Q: What does optB88-vdW//r2SCAN+rVV10 give for the reaction [C4H7O2]* + Mo(CO)6 → [C4H7O2]Mo(CO)5* + CO at a full inhibitor layer of butanoic acid (bound by nPrCOOH + OH* → C4H7O2* + H2O; 3.4 per nm²), less one molecule per cell, on a-SiO2 with a surface OH coverage of 4.1 per nm² (1.45 nm² cell) (remark: not checked against measurements; a higher saddle may lie on the way; an unconfirmed saddle; one patch of a glass that a learned potential made; the slab has a lower form)?
A: The ΔE‡ relative to the separated reactants is 0.33 eV and the activation energy from the adsorbed state is 1.21 eV.